We ran rev-vdW-DF2 on N2O on EtCp-precovered Rh(111) (1.9 EtCp/nm²) (supercell area of 1.57 nm²) and found that its closest N(ads)–Rh(surf) contact is 1.99 Å, its closest O(ads)–Rh(surf) contact is 2.08 Å, its N-N bond length of the adsorbed species is 1.21 Å and its d(N–O) in the adsorbate is 1.38 Å.